DFT results

DFT-LDA predicts that TlSe-type InGaSe2 (I4/mcm) (remark: doubtful: it includes the strain energy of another functional's geometry) has a formation energy of -0.43 eV per atom.